Simulation summary

Within r²SCAN, the (111) surface of L12 Cu3Au [Pm-3m] (6.4 Å film) is found to have a surface energy σ of 1.32 J/m2.
Within revPBE, the (111) surface of W [Im-3m] (6.4 Å film) (remark: doubtful: it includes the strain energy of another functional's geometry) is found to have a surface energy σ of 3.56 J/m2. In experiments on W (Im-3m), the mean surface energy is 2.9 J/m².
Within MACE-MPA-0 (machine-learned potential), the Co2GeSi(100) surface [P21] (4.5 Å slab) is found to have a surface energy σ of 1.39 J/m2.
Within PET-OMat-S (machine-learned potential), the (100) surface of rutile VO2 [P42/mnm] (9.2 Å film) is found to have a surface energy σ of 1.03 J/m2.
the InBi(11-20) surface [P63/mmc] (8.7 Å slab) was studied in GGA-PBE, where its surface energy σ equals 0.22 J/m2.
the YVAl6(100) surface [I4mm] (8.0 Å slab) was studied in DFT-LDA (remark: doubtful: it includes the strain energy of another functional's geometry), where its surface energy σ equals 1.46 J/m2.
Within GGA-PBE, the (11-20) surface of InAlBAs3 [P3m1] (7.9 Å film) is found to have a surface energy σ of 0.28 J/m2.
the Ta3CN2(010) surface [Amm2] (4.6 Å slab) was studied in GGA-PBE, where its surface energy σ equals 3.12 J/m2.
Within PET-OMat-S (machine-learned potential), the alpha-ZrSi(010) surface (5.7 Å slab) is found to have a surface energy σ of 1.77 J/m2.
Within GGA-PBEsol, the ZB GaAs(110) surface (12.2 Å slab) (remark: doubtful: it includes the strain energy of another functional's geometry) is found to have a surface energy σ of 0.72 J/m2. Experimentally, the (110) surface of GaAs (F-43m) has a surface energy of 0.86 J/m² (zinc-blende, (110) face).
the TaWN2(11-20) surface [P-6m2] (8.7 Å slab) was studied in GGA-PBEsol, where its surface energy σ equals 2.42 J/m2.
the InBNSb(11-20) surface [R3m] (3.6 Å slab) was studied in GGA-PBEsol, where its surface energy σ equals 0.49 J/m2.
Within DFT-LDA, the Ga2AlAs3(010) surface [Cmc21] (10.4 Å slab) (remark: doubtful: it includes the strain energy of another functional's geometry) is found to have a surface energy σ of 0.69 J/m2.
Within GGA-PBEsol, the PtNiGe2(100) surface [Pmn21] (7.2 Å slab) is found to have a surface energy σ of 1.50 J/m2.
Within WC, the (110) surface of chalcopyrite CuInSe2 [I-42d] (4.1 Å film) (remark: doubtful: it includes the strain energy of another functional's geometry) is found to have a surface energy σ of 0.43 J/m2.
The (11-20) surface of PbSb2O6-type CaSb2O6 [P-31m] (5.3 Å film) was studied in r2SCAN+D4 (remark: doubtful: it includes the strain energy of another functional's geometry), where its surface energy σ equals 1.41 J/m2.
the WC-type MoP(11-20) surface (8.0 Å slab) was studied in GGA-PBEsol, where its surface energy σ equals 2.77 J/m2.
The (001) surface of Ti2GeSi3 [P2/c] (4.3 Å film) was studied in PET-OMat-S (machine-learned potential), where its surface energy σ equals 1.50 J/m2.
Within GGA-PBE, the (11-20) surface of In2AlAsSb2 [P3m1] (9.0 Å film) is found to have a surface energy σ of 0.31 J/m2.
Within GGA-PBE, the KBiS2(110) surface [P4/mmm] (17.8 Å slab) (remark: doubtful: it includes the strain energy of another functional's geometry) is found to have a surface energy σ of -0.27 J/m2.
Within GGA-PBEsol, the HfTiSi2(100) surface [Pmn21] (7.4 Å slab) is found to have a surface energy σ of 2.13 J/m2.
the Co2NiSi6(100) surface [Immm] (5.7 Å slab) was studied in WC (remark: doubtful: it includes the strain energy of another functional's geometry), where its surface energy σ equals 1.94 J/m2.
Within GGA-PBE, the AlBN2(11-20) surface [R3m] (8.5 Å slab) (remark: doubtful: it includes the strain energy of another functional's geometry) is found to have a surface energy σ of 1.08 J/m2.
Within PET-OMAD-S (machine-learned potential), the InGa4P3As2(010) surface [Cm] (7.9 Å slab) is found to have a surface energy σ of 0.71 J/m2.